amorphous SiO2 with 4.1 OH per nm², reaction O-H* + AlMe3 → O-AlMe2* + CH4 (AlMe3 = trimethylaluminium) at a full inhibitor layer of (dimethylamino)trimethylsilane (bound by SiMe3(NMe2) + H* → SiC3H9* + C2H7N; 2.8 per nm²), less one molecule per cell,, 1.45 nm² cell; optB88-vdW//r2SCAN+rVV10 (remark: not checked against measurements; one patch of a glass that a learned potential made; the slab has a lower form); transition-state energy (relative to the separated reactants): -0.33 eV; activation barrier (from the adsorbed state): 0.66 eV; shift of the transition-state energy by the inhibitor (inhibited less uninhibited surface, each at its best site): 0.60 eV; reaction energy (from the separated reactants to the adsorbed products): -2.70 eV; reaction energy (from the separated reactants to the separated products): -2.42 eV